Calculated properties

- process YCl$_{2}$(NiPr$_{2}$)(g) + e⁻ → YCl(NiPr$_{2}$)⁺(g, rearranged) + Cl(g) + 2e⁻: ωB97M-V//ωB97X-D3(BJ) (remark: not checked against measurements) thermochemical reaction threshold ΔE(0 K) 10.81 eV
- amorphous InGaZnO_x (In/Ga/Zn molar ratio 5/1/6), O atom (bonded to 1 In and 3 Zn; 3.49 Å from the defect) at interstitial H (charge -1; as a hydroxyl; nearest metals Ga at 2.4 Å, In at 2.5 Å, Ga at 2.5 Å, Zn at 2.6 Å and Zn at 2.6 Å): DFT-r2SCAN (remark: such values missed their lab check; a learned potential made the glass; it may ionize in a larger cell; metals trap two of the electrons, and in HSE06 such forms are almost never as stable as charge +1; includes a lasting rearrangement of the glass) ¹⁷O C_Q -4.60 MHz, EFG tensor asymmetry 0.77
- amorphous InGaZnO_x (In/Ga/Zn molar ratio 1/4/1), O atom (neighbours Ga at 1.84 Å (which has 4 O), Ga at 1.92 Å (5 O), In at 2.15 Å (4 O); 5.39 Å from the defect) at an O vacancy holding one H (charge 0; as H on metal; the missing O was bonded to 3 Ga and 1 Zn; nearest metals Ga at 1.7 Å, Ga at 1.9 Å, Ga at 2.5 Å, Zn at 2.7 Å and Ga at 3.6 Å): HSE06 on r²SCAN geometries (remark: a learned potential made the glass; it may ionize in a larger cell; this form is never the stable one in HSE06) s contribution to the local spin moment in the PAW sphere 0.011 electrons, atomic p spin population (PAW sphere) 0.083 electrons
- monoclinic ZrO2 (P21/c), W on Zr's site, charge -1, spin 3/2, about C1 symmetry, nucleus: Zr with 7 O at 2.05 to 2.27 Å, 3.18 Å from the atom with the most spin: PBEsol on HSE06 geometries atomic spin population (Voronoi partitioning) 0.021 electrons
- a free-standing (001) film of 6 cation layers cut from monoclinic (P21/c) HfO2, 2×1 cell, bare, doped with 1 Y for Hf and 1 interstitial H per 53 Å² cell, dopants in the second cation layer: r²SCAN+rVV10 (remark: not checked against measurements; includes a move of the H to the surface) average effective coordination number of Y 6.5, mean Y–ligand bond length 2.245 Å, avg. Y partial charge (Bader) 2.24 e, shortest d(Y–H) 4.22 Å, average change in bond vectors far from the dopants 0.01 Å
- TaN (P-62m), He trapped at a vacancy of Ta, the lowest of the inequivalent Ta sites: PBEsol on rescaled r²SCAN geometries (remark: not checked against measurements) log10 of the vacancy concentration per host atom required to trap 50% of the He at 100 °C -53.6, log10 of the vacancy concentration per host atom required to trap 50% of the He at 400 °C -29.7, log10 of the vacancy concentration per host atom required to trap 50% of the He at 800 °C -18.7
- single H atom adsorbed on Ru(10-10): transition-state theory on RPBE with PBEsol's prefactor (remark: the same calculation in r2SCAN+rVV10 missed its lab check on barriers; the program warned about an electronic state; the slab's magnetism may be an artefact; only a scale, as the barrier is under 3 kT) Γ$_{hop}$ per path in the easiest direction at 250 °C 8.3e+11 s⁻¹, Γ$_{hop}$ per path in the easiest direction at 400 °C 1.6e+12 s⁻¹
- InSb (F-43m), in shear on (111) along [11-2], other stresses relaxed: HSE06 on r²SCAN geometries (remark: the same calculation in r2SCAN missed its lab check) τ$_{ideal}$ (est. at r2SCAN γ$_{peak}$) 3.18 GPa
- cleavage of the Si–Si bond in the Si cluster model SiH(SiH$_{3}$)$_{2}$-SiH$_{3}$ by aqueous F⁻, cluster-continuum, 1 added explicit waters, etchant at 1 M, addition–elimination via an adduct: DLPNO-CCSD(T)/CBS//B3LYP-D4 plus ωB97M-V/SMD solvation (remark: this method missed its lab check; the change with temperature is unreliable; with so few waters the barrier may be far off) log₁₀(k$_{TST}$/s⁻¹) per bond (80 °C, [etchant] = 1 M) -0.7
- β-Si$_{3}$N$_{4}$(0001) surface terminated with 6.0 NH$_{2}$ and 6.0 NH per nm², band of the bend of NH bonded to two Si (mixed with the antisymmetric Si-N stretch of NH bonded to two Si; the higher in wavenumber of 2 such; one mode per cell) at the reacting site before the step N-H* + N-HfCl3* → (N)2HfCl2* + HCl (earlier: HfCl4 binds at N-H and loses Cl as HCl), simulation cell of 1.5 nm²: r²SCAN+rVV10 (remark: not checked against measurements) out-of-plane IR intensity per cell 6.1 km/mol
- vacancy of Mo beside O on Se's site in free-standing monolayer 2H-MoSe2: DFT-HSE06 (remark: not checked against measurements) formation energy when neutral (from O2 gas, bcc Mo and solid Se) 5.12 eV
- oxygen vacancy (V_O) in amorphous indium germanium oxide with In:Ge = 5:1, 23 sites able to capture electrons sampled, E$_{F}$ − E$_{CBM}$ = 0: DD-PBE0 (remark: a learned potential made the glass; not checked against measurements) percentage of sites whose stable charge state is +2 65 %, percentage of sites whose stable charge state is 0 35 %
- N-modified Mo(110) (3.6 N nm⁻² added to the bare surface), recoil ejection of N from the surface, single trajectory, topmost N bonded to 3 Mo atoms of the slab and given 7.295 eV of kinetic energy along the outward normal, 0.84 nm² supercell, T = 0 K: r²SCAN molecular dynamics potential energy gained by the system at time 5.59 fs 1.78 eV, potential energy gained by the system at time 12.78 fs 4.72 eV, potential energy gained by the system at time 24.02 fs 6.16 eV, potential energy gained by the system at time 40.22 fs 6.65 eV, potential energy gained by the system at time 59.87 fs 6.82 eV
- single Os atom adsorbed on Zn(0001): r²SCAN+rVV10 (remark: this method missed its lab check on barriers; the adatom is partly embedded, or the surface buckles under it) hopping diffusion barrier E$_{hop}$ along the lowest-barrier direction 1.114 eV
- F diffusion along the coincidence interface of Ru(0001) with Ti-terminated TiN(111), coincidence-site match of 16:13 surface cells, θ = 13.9°, TiN strain 0.3%, 0.3%: RPBE (remark: the same calculation in r2SCAN missed its lab check; an idealized interface) Q ∥ [2-1-10] (incl. any defect formation) 1.81 eV, Q ∥ [01-10] (incl. any defect formation) 1.81 eV, activation energy in the easiest direction minus the bulk value -0.14 eV, segregation-corrected activation energy difference, Q$_{gb}$ + E$_{seg}$ − Q$_{bulk}$ (easiest direction) -3.37 eV
- alpha-quartz SiO$_{2}$ (P3$_{2}$21), Mg substituting for Si neighboring Mg substituting for Si, ground-state configuration in each charge state: HSEsol (remark: not checked against measurements) (0/-) CTL above the VBM 3.16 eV
- the aqueous equilibrium [Ta(C2H3O2)2(OH)3] + H2O ⇌ [TaO(C2H3O2)2(OH)2(H2O)]⁻ + H⁺, ligand, in any protonation state: acetate: DLPNO-CCSD(T)/CBS//B3LYP-D4 plus ωB97M-V/SMD solvation with no outer waters and a literature proton hydration energy (remark: the same calculation in ωB97M-V/SMD missed its lab check; the method's mean absolute error on like measurements is 4.4 log units) pK_a at 25 °C 2.9
- gas-phase abstraction Mo((CH3)3CN)2Cl2 + CH3 → Mo((CH3)3CN)2Cl + CH3Cl: ωB97X-D3(BJ) entropy change of the reaction at 298 K and 1 bar 21.9 J/(mol K), reaction zero-point energy change ΔE$_{ZPE}$ 16.3 kJ/mol
- Ti (P63/mmc), free-standing 0.67 nm thick (10-11) film, 6 atomic layers, both faces Ti-terminated and cut 0.37 Å above the next layer, 300 K, current along [11-2-3]: PBEsol on rescaled r²SCAN geometries (remark: not checked against measurements; functionals differ widely on its moments) G$_{ball}$/W 3.77 G₀/nm, ballistic conductance per unit area 0.441 ×10¹⁵ S/m², area-normalized ballistic conductance relative to bulk 0.619, σ/σ$_{bulk}$ (same constant τ) 0.230, relative contribution of the higher-conductance spin channel to the ballistic conductance 50 %
- CaF2 (Fm-3m), Cl migration by the interstitial mechanism, path: the lowest for long-range travel, charge +1: DFT-PBEsol (remark: not checked against measurements) activation barrier for hopping 1.06 eV, pressure derivative of the migration barrier, dE_m/dP -4.2 Å^3, lowest slope of migration energy vs. tensile biaxial strain in the (001) plane among hop orientations 23 meV/%, maximum ∂E$_{m}$/∂ε$_{biax}$ over orientations, (001) plane, tensile strain positive 37 meV/%, (∂E$_{m}$/∂ε)_min over orientations, uniaxial stress along [110], tension positive -18 meV/%, maximum strain derivative of the migration barrier over orientations, uniaxial stress along [110] (tensile strain positive) 37 meV/%
- GaN, F substituting for N neighboring As substituting for N, net magnetization 0 μB (q = +2), 1 μB (q = +1), metastable geometry for q = +2: DFT-HSE06 (remark: one charge is never the lowest (negative U); such values missed their lab check) Franck–Condon shift d$_{FC}$ in charge state +2, from the geometry of charge state +1 1.40 eV, Huang-Rhys parameter for charge state +2, from the relaxed geometry of charge state +1 55, effective mode energy in charge state +2, one-dimensional +2/+1 configuration coordinate 24 meV, effective mode energy in charge state +1, one-dimensional +2/+1 configuration coordinate 26 meV, emission FWHM at 0 K for hole capture in charge state +1 0.46 eV
- ZrHfO$_{4}$ (Pc), Ga substituting for Hf neighboring Al substituting for Zr, polar orthorhombic phase, Hf and Zr in alternate (001) planes, charge -2, atom: Al with 6 O at 1.87 to 2.09 Å, part of the defect: r²SCAN ΔSCF (remark: such values missed their lab check, which had only other elements) ΔE$_{B}$(Al 2p) relative to Al_Hf (q = -1) -0.23 eV, initial-state contribution to the Al 2p core-level shift relative to substitutional Al on the Hf site in charge state -1 -0.26 eV, final-state contribution to the Al 2p core-level shift relative to Al on the Hf site in charge state -1 0.03 eV
- wurtzite AlN (P63mc), C on N's site next to a vacancy of Al, net spin 1 μB at charge -1 and 0 μB at charge -2: DFT-HSE06 (remark: one charge is never the lowest (negative U)) configuration-coordinate difference ΔQ between the q = -1 and q = -2 equilibrium geometries 1.15 amu^½ Å, largest shift in atomic position between the relaxed -1 and -2 charge states 0.13 Å
- dissociation of adsorbed SiF$_{2}$I into adsorbed SiFI and F on the Co/Si-terminated CoSi$_{2}$(110) surface: harmonic transition-state theory on rev-vdW-DF2 (remark: this method missed its lab check on barriers) 200 °C forward rate constant, log10(k/s⁻¹) 3.7, 300 °C forward rate constant, log10(k/s⁻¹) 5.2, 400 °C forward rate constant, log10(k/s⁻¹) 6.4, log10 of the reverse rate coefficient in s⁻¹ per surface site at 300 °C, for unit coverages of the reacting species 9.6